Simulation summary

| compound | space group | system | method | theoretical E_gap [eV] |
|---|---|---|---|---|
| BiInS₃ | - | 2D form | HSE03 | 0.6 |
| Ba₃Zr₂SnO₉ | Pmm2 | on the lattice of Ba3Ti2SnO9 | PBE | 3.4 |